Simulation summary

formula	symmetry	functional	result
tetragonal Al₄Sb₃As	I-42m	r²SCAN+rVV10	cell volume per atom 27.4 A^3/atom
rhombohedral Zn₈Ni₉Ca₂	R-3m	r2SCAN	B0 123 GPa
tetragonal PtPdBaGe₂	I-4m2	revTPSS	theoretical density 9.03 g/cm3; total DOS at the Fermi energy 0.63 per eV per atom
tetragonal Os₅Ti₃Ge₂	I4/m	r2SCAN	theoretical density 14.50 g/cm3; energy relative to competing phases -4 meV atom⁻¹; cohesive energy (E_coh) 6.76 eV/atom
tetragonal AlFe₅Sb₂	I4/mmm	r2SCAN	cell volume per atom 16.5 A^3/atom
monoclinic NbS₂Br₂	C2/m	G0W0 with spin-orbit coupling	calculated band gap 2.81 eV
hexagonal Sc₆Rb₂Te₉	P6₃/mcm	r²SCAN+rVV10	elastic shear modulus 19 GPa; Young's modulus (Y) 47 GPa
cubic CuCsTeS₃	P2₁3	r²SCAN+rVV10	cell volume per atom 30.5 A^3/atom